{"formula": "BCa2Pt6Si", "sg": "R-3m, no. 166", "xc": "r²SCAN", "abs. cross section per particle volume (small sphere in water, 400–700 nm) [μm²/μm³]": 17, "abs. cross section per particle volume (small sphere in water, 700–1350 nm) [μm²/μm³]": 5.0}
{"formula": "NiPuRbSe3", "sg": "P21/m, no. 11", "xc": "r2SCAN+rVV10", "density of states at the Fermi level [per eV per atom]": 0.64}
{"formula": "ordered Ti3Ga0.25Al0.75", "sg": "Pmmm, no. 47", "xc": "r²SCAN", "ΔHf [eV atom⁻¹]": -0.26}
{"formula": "Ba2Ca5", "sg": "R-3m", "xc": "r²SCAN", "mean Bader basin volume V_Bader of Ba [Å³]": 44.2, "mean Bader basin volume V_Bader of Ca [Å³]": 49.4}
{"formula": "Co2Pd4As3", "sg": "Amm2", "xc": "r²SCAN", "ΔHf [eV atom⁻¹]": -0.26}
{"formula": "AuInS3Sn", "sg": "Cmcm, no. 63", "xc": "r²SCAN", "V/N [Å³ per atom]": 23.2}
{"formula": "SrPt2SbAs", "sg": "P4/nmm", "xc": "r²SCAN", "mean Bader basin volume V_Bader of Sr [Å³]": 18.5, "mean Bader basin volume V_Bader of Pt [Å³]": 24.1, "mean Bader basin volume V_Bader of Sb [Å³]": 22.8, "mean Bader basin volume V_Bader of As [Å³]": 19.1}
{"formula": "AlCoHfZn", "sg": "F-43m, no. 216", "xc": "r²SCAN", "PDOS(EF) of hafnium 5d orbitals per eV per atom of Hf": 0.15, "PDOS(EF) of cobalt 3d orbitals per eV per atom of Co": 0.38, "PDOS(EF) of zinc 3d orbitals per eV per atom of Zn": 0.007, "PDOS(EF) of aluminum 3p orbitals per eV per atom of Al": 0.077}
{"formula": "CaF6Rh", "sg": "C2/m, no. 12", "xc": "HSE06", "calculated minimum vertical gap between the valence and conduction bands [eV]": 2.33}
{"formula": "C9H13NO3", "sg": "P-1, no. 2", "xc": "r2SCAN+rVV10 shifted to the HSE06 gap", "energy at which direct absorption first reaches 1 per micrometre [eV]": 6.03, "calculated onset–gap separation (E_onset − E_gap) [eV]": 0.05, "energy at which direct absorption first reaches 10 per micrometre [eV]": 6.04, "α_direct at λ = 589 nm [per μm]": 0.00, "photovoltaic efficiency limit of a 0.5 μm film from direct optical transitions [%]": 0.0}
{"formula": "NaCl-type AsSc", "xc": "r²SCAN", "imaginary dielectric function ε2 (interband only) at 0.5 eV": 3.4, "imaginary dielectric function ε2 (interband only) at 0.75 eV": 0.61, "imaginary dielectric function ε2 (interband only) at 1 eV": 3.6, "imaginary dielectric function ε2 (interband only) at 1.25 eV": 15, "imaginary dielectric function ε2 (interband only) at 1.5 eV": 16, "imaginary dielectric function ε2 (interband only) at 2 eV": 14}
{"formula": "CsNdS2", "sg": "R-3m, no. 166", "xc": "r2SCAN+rVV10", "incompressibility [GPa]": 44}